Q: What does PBE+D3(BJ) give for Br substituting for Se (site 1 of 3) in Mg4TeSe3 [R3m] (under -3% of biaxial strain in the (0001) plane (on the ordered crystal's own axes), 1 in 12) (remark: doubtful: it includes the strain energy of another functional's geometry)?
A: The substitution energy is 1.54 eV.

Q: What does PBEsol give for P substituting for Se in Cd2SeTe [R3m] (1 in 7)?
A: The substitution energy is 1.74 eV.